DFT results

At the r2SCAN on r2SCAN+rVV10 geometries level, a Sb atom (in C2H6NSb; bonded to N, and to 2 O of the surface) of the adsorbed product of the step O-H* + O-Sb(NMe2)2* → (O)2Sb(NMe2)* + HNMe2 (earlier: Sb(NMe2)3 binds at O-H and loses NMe2 as HNMe2) on amorphous SiO2 bearing 4.1 OH groups per square nanometer (coverage 0.69 per nm²) (remark: one small patch, and a learned potential made the glass; the surface is metastable, as it has a lower form; the product may have lower forms; less sure, as electrons probably drifted into a level that the hole pulls down) shows a Bader charge on Sb in the core-hole state, including the charge of the hole of 2.24 e and a Bader electrons gained by the adsorbate upon core-hole creation (overestimates the charge transfer) of 0.34.